DFT results

Crystal & Space group & Theory & Bulk elastic modulus [GPa] \\
\hline
tetragonal Pd9MnV2 & No. 123 & r2SCAN & 172 \\